DFT results

* Hf(MeCp)2Me(OMe) adsorbed on bare Mo(110), associative (non-dissociative) adsorption at 0.65 nm⁻²: rev-vdW-DF2 (remark: partly dissociated, with a bond stretched by over 18%; at best metastable, as a reacted form is lower in r2SCAN+rVV10) min. d(Hf–Mo), adsorbate Hf to surface Mo 3.02 angstrom
* Ti(N(CH3)2)4 adsorbed on Si-terminated TiSi(210) (axes b < c < a): rev-vdW-DF2 (remark: some starts fell apart, so it may be short-lived) ΔZPE_ads 0.1 eV, net adsorbate charge (Bader partitioning of the electron density) -0.20 e, ΔΦ upon adsorption (1 adsorbate per 1.95 nm²) -0.94 eV, highest adsorbate normal-mode frequency (harmonic approximation) 3031 1/cm
* bare W(110) slab, reaction [C5H14NSi]* + AlEt3 → Et* + [C5H14NSi]AlEt2* (AlEt3 = triethylaluminium) at a full inhibitor layer of (dimethylamino)trimethylsilane (bound by SiMe3(NMe2) → SiC5H14N* + ½ H2; 2.0 per nm²), 1.48 nm² supercell: r2SCAN+rVV10 (remark: not checked against measurements) energy of the transition state with respect to the separated reactants 1.34 eV, activation barrier from the adsorbed state 2.01 eV, reaction energy with the products still adsorbed, referenced to the separated reactants 0.16 eV
* amorphous Ga2O3, Ga atom (bonded to 5 O; 3.92 Å from the defect) at an O vacancy holding one H (charge +1; as H on metal; the missing O was bonded to 3 Ga; nearest metals Ga at 1.9 Å, Ga at 2.2 Å, Ga at 2.3 Å, Ga at 3.3 Å and Ga at 3.7 Å): r²SCAN (remark: such values missed their lab check; a learned potential made the glass) NQCC C_Q for Ga-71 -27.8 MHz, quadrupole asymmetry parameter η 0.60
* interstitial F at the Σ5 (210)[001] STGB in L1_2-ordered Al3Sc, 1.12 nm² per solute atom: GGA-PBEsol (remark: not checked against measurements) change in ideal work of separation per segregant atom, Rice-Wang thermodynamic model, segregant at its most favourable site on either fracture surface (negative if embrittling) -1.44 eV
* a single Cu adatom at a close-packed step, with Bi in every second site of its edge, of Cu(100): r2SCAN+rVV10 (remark: this method missed its lab check on metal adatoms; the adatom is metastable, as it's lower once it enters or rearranges the surface; the added element's arrangement is assumed) adsorption energy at the step foot, relative to the free atom (negative = bound) -3.763 eV
* GeF3-SnH3 + HO2⁻ reaction in aqueous solution (Ge–Sn bond oxidation, GeSn cluster model), 3 further explicit waters, etchant at 1 mol/L: PBE0-D3(BJ)/SMD//B3LYP-D4 (remark: this method missed its lab check) Gibbs free energy of the reactant complex relative to the separated reactants at 25 °C 59.3 kJ mol⁻¹, Gibbs free energy of the product complex relative to the separated reactants at 25 °C -395.7 kJ mol⁻¹
* clean (110)-oriented RuAl surface, surface Al atom (bonded to 6 Ru and 3 Al, and to 2 C of the adsorbate; 0.1 Å below the adsorbate-free surface's top heavy atom) beside intact adsorbed (benzene)(1,3-cyclohexadiene)ruthenium, at a coverage of 1.00/nm²: r2SCAN ΔSCF on r2SCAN+rVV10 geometries (remark: its lab check passed, but had no case like this; partly dissociated, with a bond stretched by over 18%; its calibration, in a metal, may not carry over; at best metastable, as a reacted form is lower) BE(Al 2p3/2) relative to the Fermi edge with single-line experimental calibration 72.14 eV
* fluorine-terminated rutile SnO2(110) slab (4.7 on-top and 4.7 bridge-site F per nm²) that has adsorbed 4.7 HF per nm², 1.29 nm² surface cell: r2SCAN+rVV10 (remark: a rebuilt layer, which a real surface needn't reach; sensitive to the slab's thickness) valence band maximum of the slab's upper half relative to vacuum -9.46 eV, conduction band minimum of the slab's upper half relative to vacuum -7.42 eV
* one F atom replacing one O atom in amorphous In-Ga oxide (In:Ga atomic ratio 1:1), site: O, original bonds: O–Ga 1.88 Å, O–Ga 1.93 Å, O–In 2.17 Å: HSE06 (remark: a learned potential made the glass; not checked against measurements; one site in one model; includes a lasting rearrangement of the glass) reaction energy E_r for occupying the vacant O site from ½F2 (charge state going from 0 to +1, electron chemical potential at the CBM, negative if downhill) -4.98 eV, reaction energy E_r for occupying the vacant O site from ½F2 (charge state going from +2 to +1, electron chemical potential at the CBM, negative if downhill) -4.26 eV
* cyclo[C(C(C)(CH3))CHCHC(CO)CHCH](ads) → cyclo[C(C(C)(CH2))CHCHC(CO)CHCH](ads) + H(ads) on Ru(10-11): r2SCAN+rVV10//rev-vdW-DF2 (remark: the same calculation in rev-vdW-DF2 missed its lab check) activation energy from the adsorbed reactant 0.65 eV
* CF3CHO on the (111) surface of rhodium: optB88-vdW//rev-vdW-DF2 (remark: the same calculation in rev-vdW-DF2 missed its lab check) adsorption energy E_ads (negative = bound) -1.29 eV, formation energy ΔE_f with respect to gaseous H2O, CH4, HF and H2 3.39 eV